Computed values

GGA-PBEsol gives Zn substituting for In in CuInS2 (P63/mmc) (1 in 8) a substitution energy of 0.9 eV. HSE06+D3(BJ) predicts that a LaY3O6(11-20) slab (P3m1) (5.6 Å thin film) has an electron affinity of 1.1 eV. SevenNet-0 (machine-learned potential) gives a CoCuAl2(110) slab (P4/mmm) (4.0 Å thin film) a surface energy of 1.5 J/m². r²SCAN predicts that Mg substituting for Si (site 5 of 9) in ordered Ge0.25Si0.75 (P3m1) (1 of 27 replaced) has a lattice constant a of 3.906 Å, a lattice constant c of 19.09 Å, a mean distance from the doped site to its 4 nearest neighbours of 2.561 Å and a change in volume per atom of 1.615 %.